Computed values

## alpha-cristobalite SiO2 (P41212), (100) surface, 4.9 Å film
PBE results
ionization potential: 8.53 eV
measured: SiO2 (amorphous): ionisation energy = 9.4 eV

## BiSbSe₂Te (R3m, #160), 2D form, 1L
r2SCAN+D3(BJ) results
remark: doubtful
ionization potential: 5.25 eV

## ordered GaP₀.₅As₀.₅(112̄0) surface (P3m1, #156), 7.8 Å thick film
LDA results
ionization potential: 5.56 eV

## VTaO₅(100) surface (Pmn2₁, #31), 9.4 Å thick film
revPBE results
ionization potential: 6.19 eV

## Zn₂PI (R3m, #160), 2D form, 1L
HSE06+D3(BJ) results
remark: doubtful
ionization potential: 4.43 eV

## α-quartz germanium dioxide(0001) surface (P3₁21, #152), 7.7 Å thick film
HSE06@PBE results
ionization potential: 9.63 eV

## cubic aluminum nitride(110) surface (F4̄3m, #216), 10.8 Å thick film
HSE06@PBE results
ionization potential: 6.54 eV
measured: AlN (P63mc): ionisation energy = 9.5 eV (air-exposed epitaxial film, unchanged after sputter and anneal, synchrotron ARUPS)

## ordered InAs₀.₅Sb₀.₅(112̄0) surface (P3m1, #156), 9.1 Å thick film
HSEsol results
ionization potential: 5.34 eV

## Zn₂CdSSe₂(010) surface (Cm, #8), 6.1 Å thick film
HSE06@PBE results
ionization potential: 6.45 eV

## ZnCdSSe(112̄0) surface (P3m1, #156), 8.1 Å thick film
PBE0@PBE results
ionization potential: 7.05 eV

## ordered Sb₂S₀.₅Se₂.₅, neutral missing Se atom (site 2 of 3) in a sheet, supercell of 20 atoms
HSE06 results
ionization potential: 5.03 eV

## ordered WSe₁.₅Te₀.₅ (C2/m, #12), 2D form, thickness of 2 layers
HSE06@PBE results
ionization potential: 4.72 eV

## beta-indium monoselenide, 2D form, thickness of 3 layers
PBE+D3(BJ) results
ionization potential: 5.52 eV

## GaNbO4 (C2/m), (110) surface, 10.8 Å film
r²SCAN results
ionization potential: 7.49 eV

## ordered Mg₀.₅Zn₀.₅O(112̄0) surface (R3m, #160), 4.9 Å thick film
PBEsol+D3 results
ionization potential: 5.39 eV

## orthorhombic BaI2 (Pnma), (010) surface, 8.2 Å film
optB88-vdW results
ionization potential: 6.53 eV

## Sn₃S₂Se₄ (Cm, #8), 2D form, 1L
PBEsol results
remark: doubtful
ionization potential: 5.98 eV

## InAl2As3 (P3m1), (11-20) surface, 8.3 Å film
optB86b-vdW results
ionization potential: 5.35 eV

## GaInSeTe, neutral Se-on-Te antisite defect in a sheet, supercell of 36 atoms
PBE results
remark: doubtful
ionization potential: 5.19 eV

## HgTe (mercury telluride), film, in (110) orientation,, approximately 7 Å thick, with Se on the outermost Te sites
PBE results
ionization potential: 5.37 eV

## Sn₃GeSSe₇ (Pm, #6), 2D form, thickness of 2 layers
MS2 results
remark: doubtful
ionization potential: 6.09 eV

## FeOCl-type zirconium nitride bromide, 2D form, thickness of 3 layers
LDA results
ionization potential: 6.63 eV

## GeS (germanium monosulfide), 2D form
PBE results
ionization potential: 5.12 eV

## Ta₂O₅ (tantalum pentoxide) (Cmmm, #65), (010)-oriented surface, 6.6 Å thick film
HSE06@PBE results
ionization potential: 6.85 eV

## Bi4Sb2Se6Te3, sheet
HSE06 results
ionization potential: 6.07 eV

## ordered Ge₀.₅Si₀.₅O₂(001) surface (P4̄2₁m, #113), 16.7 Å thick film
PBEsol results
ionization potential: 6.37 eV

## ordered InBr₀.₅I₀.₅(010) surface (Amm2, #38), 11.6 Å thick film
r²SCAN results
ionization potential: 5.02 eV

## Hf2SeS3, sheet
PBE results
ionization potential: 6.11 eV

## ordered Cd₀.₂Zn₀.₈Te(112̄0) surface (R3m, #160), 6.5 Å thick film
PBEsol results
ionization potential: 5.22 eV

## InAlSb2 (P3m1), (11-20) surface, 4.5 Å film
SCAN results
ionization potential: 5.37 eV

## GeCrTe₃ (R3̄, #148), 2D form, thickness of 2 layers
LDA results
ionization potential: 5.21 eV

## Bi2O2Se (I4/mmm), (101) surface, 7.5 Å film
LDA results
ionization potential: 5.05 eV
measured: Bi2O2Se (I4/mmm): ionisation energy = 5.1 eV (n-type, valence band level)